- Bi2O2Se in I4/mmm: the study of doping limits (r2SCAN, against HSE06's band edges) p-type doping limit above the VBM 0.20 eV, n-type doping limit below the conduction band minimum -0.46 eV
- LaMg2Cu9 intermetallic in P6_3/mmc, no. 194: r2SCAN meta-GGA ρ_calc 7.14 g/cc, E_compound − E_competing phases -14 meV/atom, atomization energy per atom 3.68 eV per atom, electronic DOS g(EF) 0.38 per eV per atom
- CaPb(BO3)2 in R-3, no. 148: r2SCAN meta-GGA average volume per atom 11.7 Å³/atom
- MnFe2Ga3 intermetallic in Cmmm, no. 65: r2SCAN meta-GGA rigidity modulus 66 GPa, elastic modulus 169 GPa
- Th2In intermetallic in I4/mcm, no. 140, (001) face: r2SCAN+rVV10 vacuum work function 3.93 eV
- Cs2MgBr4 in Pnma: HSE06 hybrid DFT theoretical Eg (direct) 5.47 eV
- silver zinc indium sulfide (AgZn2InS4) in I-42m, no. 121: DFT-LDA hydrogenic donor binding energy 18.0 meV, aB* of a hydrogen-like donor 39.8 Å, static dielectric constant for point-charge screening 10.0
- Sc15In16VS48 in P1: DFT-LDA (remark: the magnetic order is undecided) maximum local magnetic moment 1.51 Bohr magnetons, magnetic polarization J 0.01 T, energy change from FM to the most stable non-FM ordering 0.0 meV per magnetic atom
- silver magnesium aluminum selenide (AgMg2AlSe4) in Pmn2_1, no. 31: r2SCAN+rVV10 average volume per atom 25.2 Å³/atom
- Mn2Os(CN)6 in P-31m, no. 162: r2SCAN meta-GGA ρ_calc 3.56 g/cc, E_compound − E_competing phases 130 meV/atom, atomization energy per atom 5.97 eV per atom
- SnSi2As3 in C2/m, no. 12: optB86b-vdW interlayer sliding barrier 2.33 meV Å⁻², energy barrier for interlayer sliding at the more resistant gap if two exist 2.33 meV Å⁻²
- Mg2Ga2SeS4 in P-3m1, no. 164, aluminum replacing magnesium: a hydrogen-like model (on r2SCAN+rVV10's band mass) (remark: a hydrogen-like estimate) min(ET − EV, EC − ET) for the deepest defect level in HSE06 0.03 eV, EC − ED for Al (HSE06) 0.03 eV
- Sc3Tc intermetallic in P6_3/mmc, no. 194, (11-22) face: r2SCAN+rVV10 (remark: perhaps lowered by a distortion) surface energy γ 1.37 J/m²
- holmium aluminum nitride (Ho3AlN) in Pm-3m, no. 221, (110) face: r2SCAN meta-GGA surface energy γ 1.54 J/m²
- Mg3Nb6O11 in P-3m1, ion: Cu, by: interstitial, directions: 1: r2SCAN (on a learned potential's structures, which DFT didn't relax again where its forces were small, with any size correction from that potential's own relaxations) interstitial Cu migration barrier along the lowest-energy path 1.252 eV
- MnIr5 intermetallic in C2/m, no. 12: r2SCAN meta-GGA theoretical band-gap energy 0.00 eV